Computed values

formula, system, theory, remark, result
"Si0.5Ge0.5(100)-(2×1), with one H on each dimer atom, then modified (H replaced by F: 1.6 per nm²)", "recoil ejection of F from the surface, single trajectory, topmost F bonded to 1 surface Si atom and given 6.783 eV of kinetic energy along the outward normal, 1.22 nm² supercell, T = 0 K", r2SCAN molecular dynamics, -, magnetic moment within the F's atomic spheres (at 6.78 fs) 0.00 μB; magnetic moment within the F's atomic spheres (at 14.9 fs) 0.00 μB; magnetic moment within the F's atomic spheres (at 23.9 fs) 0.00 μB; magnetic moment within the F's atomic spheres (at 35.9 fs) 0.43 μB; magnetic moment within the F's atomic spheres (at 49.4 fs) 0.48 μB; magnetic moment within the F's atomic spheres (at 65.9 fs) 0.52 μB
"initially bare TiN(100), then modified (N replaced by 3 F: 5.6 per nm²)", "recoil ejection of F from the surface, kick along the outward normal to the F atom, which has 1 F-Ti bond to the surface and lies 0.02 Å below the highest atom, 0.71 nm² cell at 0 K, one trajectory after a recoil of 8.328 eV", r2SCAN molecular dynamics, the fragment may still share charge with the slab where its flight was stopped, magnetic moment within the F's atomic spheres (at 54.48 fs) 0.35 μB; magnetic moment within the F's atomic spheres (at 66.41 fs) 0.39 μB
(111) face of silicon with one fluorine atom bonded to each outermost atom, "recoil ejection of F from the surface, single trajectory, topmost F bonded to 1 surface Si atom and given 6.78 eV of kinetic energy along the outward normal, 1.15 nm² supercell, T = 0 K", r2SCAN molecular dynamics, -, magnetic moment within the F's atomic spheres (at 6.83 fs) 0.00 μB; magnetic moment within the F's atomic spheres (at 15.27 fs) 0.00 μB; magnetic moment within the F's atomic spheres (at 24.36 fs) 0.37 μB; magnetic moment within the F's atomic spheres (at 38.66 fs) 0.55 μB; magnetic moment within the F's atomic spheres (at 57.01 fs) 0.59 μB